First-principles data

Ti4Mo3Cu (space group Pmmm) was studied in DFT (PBEsol) (remark: without LO-TO splitting), where its top optical phonon equals 278 cm-1. Cd2ZnSeTe2 (space group C222) was studied in PET-OMAD-S (machine-learned potential), where its lowest optical phonon at the zone centre (negative if imaginary) equals 20.94 cm⁻¹. Within DFT (r2SCAN), Al4SiGe3P4 (space group Cm) is found to have a mean distance from Si to its 4 nearest neighbours of 2.411 Å and a mean distance from Ge to its 4 nearest neighbours of 2.409 Å. BaSrSeSO8 (space group P3m1) ((10-10) in-plane biaxial strain of +0.5%) was studied in DFT (PBEsol), where its calculated smallest direct gap equals 4.076 eV. ZrIrLiAl (space group F-43m) was studied in DFT (PBEsol), where its density equals 8.579 g/cm³, its mean distance to the nearest neighbour equals 2.712 Å, its lattice constant a equals 6.263 Å and its mean distance from the Li site to its 8 nearest neighbours equals 2.712 Å. Within DFT (r2SCAN), RbCdClBr2 (space group P2_1/m) ((001) in-plane biaxial strain of -0.75%) is found to have a static permittivity of 7.7. Within HSE12s, SrCa2Al (space group P4/mmm) (remark: without LO-TO splitting) is found to have a top optical phonon of 200 cm-1. Within r²SCAN+D3(BJ), NbOI3 (space group C2/m) is found to have an energy of formation of -1.41 eV/atom.